compound & system & method & ionization energy [eV] \\
\hline
ordered HfS$_{1.5}$Se$_{0.5}$ & v$_{\mathrm{S}}$ (q = 0) (site 3 of 6) in a sheet, 36-atom cell & DFT-HSE06 & 4.68 \\